Simulation summary

## PtSnZrS6 [#156]
PET-OMAD-S+D3(BJ) (machine-learned potential) results
remark: doubtful: it relaxed to a cell whose proportions differ from the given one's by over 8%; without LO-TO splitting
highest phonon wavenumber at q = 0 (without LO–TO splitting): 360 cm-1